Computed values

Cu8In (I4/mmm), (110) surface, 11.0 Å film by PBEsol -> density of electronic states g(E) within roughly 0.2 eV on either side of the Fermi level 0.329 states/eV per atom
La$_{3}$PAs$_{2}$ (Immm, no. 71), (010) slab, 12.1-Å-thick slab by WC -> density of electronic states g(E) within roughly 0.2 eV on either side of the Fermi level 0.053 states/eV per atom
AlFe$_{5}$Si$_{4}$ (P4/mmm, no. 123) by PBEsol -> density of electronic states g(E) within roughly 0.2 eV on either side of the Fermi level 0.356 states/eV per atom
RhIr$_{8}$, (100) thin film, ~8 Å slab cut parallel to {110} of the cubic parent structure, with Co occupying the outermost Ir sites by LDA+SOC -> density of electronic states g(E) within roughly 0.2 eV on either side of the Fermi level 1.496 states/eV per atom, largest atomic spin magnetic moment 1.751 Bohr magnetons, largest orbital moment magnitude on any atom 0.106 Bohr magnetons
BiAg$_{5}$Te$_{6}$ (C2/m, no. 12), (010) slab, 12.4-Å-thick slab by r2SCAN+SOC -> density of electronic states g(E) within roughly 0.2 eV on either side of the Fermi level 0.585 states/eV per atom
SrPt2ZnGe, (100) film, about 9 Å thick (on the ordered crystal's own axes), with Ir for the outermost Pt by HSE12s (remark: doubtful) -> density of electronic states g(E) within roughly 0.2 eV on either side of the Fermi level 0.316 states/eV per atom
Ta3Cu2Al3 (P3m1), (11-20) surface, 6.5 Å film by HISS -> density of electronic states g(E) within roughly 0.2 eV on either side of the Fermi level 0.365 states/eV per atom
Bi$_{2}$In$_{2}$Au$_{3}$ (C2/m, no. 12) by HSE06 -> density of electronic states g(E) within roughly 0.2 eV on either side of the Fermi level 0.340 states/eV per atom
PtLaGe$_{2}$ (Cmcm, no. 63) by HSE06 -> density of electronic states g(E) within roughly 0.2 eV on either side of the Fermi level 0.293 states/eV per atom
Ca3Sn (P63/m), (10-10) surface, 12.4 Å film by vdW-DF3-opt1 -> density of electronic states g(E) within roughly 0.2 eV on either side of the Fermi level 0.486 states/eV per atom
InAg$_{8}$ (I4/mmm, no. 139), (100) slab, 4.3-Å-thick slab by HSEsol (remark: doubtful) -> density of electronic states g(E) within roughly 0.2 eV on either side of the Fermi level 0.199 states/eV per atom
TiNbWAl (P4mm), (110) surface, 6.9 Å film by r2SCAN+D3(BJ)-ATM -> density of electronic states g(E) within roughly 0.2 eV on either side of the Fermi level 0.858 states/eV per atom
Ti$_{2}$N (dititanium nitride) (P-31m, no. 162) by HISS -> density of electronic states g(E) within roughly 0.2 eV on either side of the Fermi level 0.508 states/eV per atom
PdRh$_{2}$La$_{2}$ (Immm, no. 71), (100) slab, 6.9-Å-thick slab by HSE06 -> density of electronic states g(E) within roughly 0.2 eV on either side of the Fermi level 0.585 states/eV per atom
Th$_{2}$Ge (I4/mcm, no. 140), (101) slab, 11.6-Å-thick slab by HSE06 -> density of electronic states g(E) within roughly 0.2 eV on either side of the Fermi level 0.745 states/eV per atom
Ni$_{4}$YP$_{2}$ (P4$_{2}$/mnm, no. 136), (001) slab, 3.6-Å-thick slab by MVS -> density of electronic states g(E) within roughly 0.2 eV on either side of the Fermi level 0.871 states/eV per atom
RuZn3 (I4/mmm), (100) surface, 3.7 Å film by r2SCAN -> density of electronic states g(E) within roughly 0.2 eV on either side of the Fermi level 0.634 states/eV per atom
CuSrP (P-6m2, no. 187) by HSE06 -> density of electronic states g(E) within roughly 0.2 eV on either side of the Fermi level 0.072 states/eV per atom
Sn$_{3}$PdBa, (100) thin film, approx. thickness 10 Å, Au instead of the outermost Pd by BLYP (remark: doubtful) -> density of electronic states g(E) within roughly 0.2 eV on either side of the Fermi level 0.356 states/eV per atom
Fe2Pt, (001) film, about 11 Å thick, with Co for the outermost Fe by HSE06 -> density of electronic states g(E) within roughly 0.2 eV on either side of the Fermi level 0.315 states/eV per atom, spin polarization P close to the Fermi level -21.14 %, largest atomic spin magnetic moment 3.417 Bohr magnetons
Mo$_{6}$W$_{3}$Nb (P2$_{1}$/m, no. 11), (100) slab, 14.9-Å-thick slab by rev-vdW-DF2 -> density of electronic states g(E) within roughly 0.2 eV on either side of the Fermi level 0.740 states/eV per atom
AgCuZn2 (I-4m2) by LDA -> density of electronic states g(E) within roughly 0.2 eV on either side of the Fermi level 0.226 states/eV per atom, Fermi velocity averaged over the Fermi surface 12.31 10⁵ m/s
ZrHfCTe (P-3m1, no. 164) by HSE06 -> density of electronic states g(E) within roughly 0.2 eV on either side of the Fermi level 0.192 states/eV per atom
orthorhombic copper germanide by HSE06 -> density of electronic states g(E) within roughly 0.2 eV on either side of the Fermi level 0.218 states/eV per atom
AlZn$_{4}$Pt$_{2}$Si, (11-20) thin film, roughly 10 angstroms thick, using the ordered phase's crystallographic axes by SOGGA (remark: doubtful) -> density of electronic states g(E) within roughly 0.2 eV on either side of the Fermi level 0.270 states/eV per atom
Zn$_{2}$AuLaSi (Imm2, no. 44), (100) slab, 12.7-Å-thick slab by HSE06 -> density of electronic states g(E) within roughly 0.2 eV on either side of the Fermi level 0.370 states/eV per atom
Zn$_{5}$CuHf$_{6}$ (Immm, no. 71), (001) slab, 6.9-Å-thick slab by HSE03 -> density of electronic states g(E) within roughly 0.2 eV on either side of the Fermi level 0.726 states/eV per atom
FeCuCa$_{2}$O$_{3}$S, (100) thin film, approx. thickness 8 Å, Mn instead of the outermost Fe by optPBE-vdW -> density of electronic states g(E) within roughly 0.2 eV on either side of the Fermi level 0.253 states/eV per atom, spin polarization P close to the Fermi level -30.95 %, largest atomic spin magnetic moment 3.422 Bohr magnetons
CrMn2Co (P4/mmm) by PBEsol (remark: doubtful) -> density of electronic states g(E) within roughly 0.2 eV on either side of the Fermi level 0.471 states/eV per atom, Fermi velocity averaged over the Fermi surface 2.444 10⁵ m/s, spin polarization P close to the Fermi level 41.40 %, arithmetic mean of the Voigt and Reuss shear moduli 109.9 GPa, Young's modulus (Voigt–Reuss–Hill average) 277.6 GPa, elastic stiffness coefficient c$_{11}$ 315.4 GPa
Ru$_{2}$MnTa$_{3}$, (110) thin film, roughly 9 angstroms thick by HSE06 (remark: doubtful) -> density of electronic states g(E) within roughly 0.2 eV on either side of the Fermi level 0.543 states/eV per atom
Ta5W4Cu (P4/mmm) by r2SCAN+SOC -> density of electronic states g(E) within roughly 0.2 eV on either side of the Fermi level 0.797 states/eV per atom
AlCu$_{3}$Ti$_{2}$ (P6$_{3}$/mmc, no. 194), (10-10) slab, 12.8-Å-thick slab by r2SCAN -> density of electronic states g(E) within roughly 0.2 eV on either side of the Fermi level 0.580 states/eV per atom, spin polarization P close to the Fermi level 6.76 %, largest atomic spin magnetic moment 1.226 Bohr magnetons